Computed values

amorphous HfF4, reaction Hf* + 4 F* + Ga(NMe2)3(g) → Hf vacancy + HfF3(NMe2)(g) + GaF(NMe2)2(g) at a top Hf atom (originally bonded to 6 F), 1.39 nm² cell; r²SCAN+rVV10 (remark: this method missed its lab check on which materials etch; one site of one small amorphous model); overall reaction energy per atom removed: 3.36 eV
bulk AlF3 in R-3c, etch reaction AlF3(s) + 2 NMe3(g) → AlF3(NMe3)2(g); rev-vdW-DF2//r²SCAN+rVV10 (remark: only r2SCAN+rVV10 has a lab check's verdict); overall reaction energy per atom removed: 0.02 eV